Calculated properties

Task: estimate the HISS result for Li2InAlSe4 [I-4].
Answer: reciprocal of the direction-averaged inverse hole effective mass 0.638 m_e, Hill shear modulus 18.39 GPa, isotropic Young's modulus in the Voigt–Reuss–Hill (VRH) scheme 47.70 GPa, c11 53.91 GPa, c12 26.58 GPa and c13 34.10 GPa

Q: What does PBEsol give for SrPb5Si2Cl4 [C2/m] (remark: doubtful: it relaxed to a cell whose proportions differ from the given one's by over 8%)?
A: The average volume per atom is 30 Å3/atom.

Q: What does HSE06 give for HfTa3CN3 [Amm2]?
A: The calculated energy gap is 0.0 eV.

Q: What does PBEsol give for Rb2CsKAg4S4 [C2/m] (-1% biaxial strain in the (100) plane)?
A: The strain energy E_s is 2.008 meV atom⁻¹ and the half-trace of the in-plane stress tensor (compression negative) is -1.246 GPa.